Computed values

Task: estimate the DFT-PBEsol result for a (001) slab of orthorhombic Ni3V2 in Cmcm (8.2 Å thin film).
Answer: density of electronic states g(E) within roughly 0.2 eV on either side of the Fermi level 1.376 states/eV per atom, spin polarization P close to the Fermi level -0.97 % and maximum atom-resolved spin moment 0.069 Bohr magnetons

Q: What does r²SCAN+SOC give for hexagonal Nb4B2SnAs in P-6m2 (remark: doubtful: it includes the strain energy of another functional's geometry)?
A: The E_f is -0.65 eV atom⁻¹.

Q: What does DFT-r2SCAN give for tetragonal Ir2TbSi2 in P4/nmm?
A: The density of electronic states g(E) within roughly 0.2 eV on either side of the Fermi level is 0.479 states/eV per atom, the spin polarization P close to the Fermi level is -5.75 % and the maximum atom-resolved spin moment is 6.041 Bohr magnetons.
As measured, Ir2TbSi2 (I, I4/mmm) has an ordered moment of 8.1 μB (for Tb).

Q: What does r²SCAN+D3(BJ)-ATM give for a neutral Nb vacancy defect in hexagonal VNb2Ta2N5 in P-6m2 (periodic cell with 40 atoms)?
A: The density of electronic states g(E) within roughly 0.4 eV on either side of the Fermi level is 0.209 states/eV per atom.

Task: estimate the HISS+SOC result for a (110) slab of tetragonal ordered W0.5Mo0.5Pt2 in P4/mmm (7.8 Å thin film) (remark: doubtful: it includes the strain energy of another functional's geometry).
Answer: surface formation energy 2.82 J m⁻²

Task: estimate the DFT-PBEsol result for a (100) slab of tetragonal ZnLiKTe2 in I-4m2 (13.0 Å thin film).
Answer: surface formation energy 0.40 J m⁻²

Q: What does vdW-DF-C09 give for a (100) slab of tetragonal SnInZn2Ba in P4/nmm (9.3 Å thin film) (remark: doubtful: it includes the strain energy of another functional's geometry)?
A: The surface formation energy is 1.02 J m⁻².

Q: What does DFT-r2SCAN give for a neutral Pb vacancy defect (site 3 of 4) in rhombohedral Pb7Se6Te in R-3m (42-site supercell, all Δμ = 0 relative to the elemental phases)?
A: The energy of formation is 2.41 eV.

Q: What does DFT-r2SCAN give for P substituting for Se (site 1 of 2) in Nb2MoSe2Te4 in P3m1 (1 in 8) (remark: doubtful: it includes the strain energy of another functional's geometry)?
A: The substitutional energy is 1.08 eV.

Task: estimate the DFT-HSE06 result for the (110) surface of TiTaMo2 in P4mm (8.9 Å film).
Answer: electron work function 4.64 eV

Q: What does MACE-MPA-0 (machine-learned potential) give for monoclinic MoNb10 in C2/m (remark: without LO-TO splitting)?
A: The highest Γ-point phonon frequency is 220 cm⁻¹.

Q: What does PBEsol+SOC give for a (100) film of CeCu2Si2 (about 8 Å thick, with Y for the outermost Ce)?
A: The density of electronic states g(E) within roughly 0.2 eV on either side of the Fermi level is 0.995 states/eV per atom.